Calculated properties

NaTiHfTe4 (space group Cm), on the lattice of NaCrHfTe4 / HSE06 / magnetic moment per atom 0.1 μB per atom
Ca2CuAgNiO2S2 (space group I-4m2) / PBEsol / magnetic moment per atom 0.0 μB per atom
USb (space group Fm-3m) / MS0 / magnetic moment per atom 1.3 μB per atom
Li2InNiF8 (space group Cmmm) / rev-vdW-DF2 / magnetic moment per atom 0.1 μB per atom
MnVSe3 (space group P2_1/m) / TM / magnetic moment per atom 0.0 μB per atom
KMoOsO6 (space group P312) / LDA+U / magnetic moment per atom 0.2 μB per atom
Nb2MnFeIr2Al2 (space group P-4m2) / HSE06 / magnetic moment per atom 0.1 μB per atom
OsAlO4 (space group P21/c) / BEEF-vdW / magnetic moment per atom 0.1 μB per atom